Calculated properties

HfTi2VO8 (Pmmm), -3% uniaxial strain along [001], other dimensions held; DFT (PBEsol); density of states within about 0.4 eV of the Fermi energy 0.228 states/eV per atom; spin polarization around the Fermi energy 92.43 %; max. atomic spin moment m$_{s}$ 0.988 μB; strain energy 15.51 meV per atom; uniaxial stress (tension positive) -15.60 GPa